Calculations on Mg-doped Σ7 (321)[-111] symmetric tilt grain boundary in bcc Mo (Γ = 1/0.93 atoms/nm²) with r²SCAN (remark: not checked against measurements) yield an E(solute at its as-cleaved free-surface site) − E(solute on a substitutional site in bulk Mo) of -1.16 eV.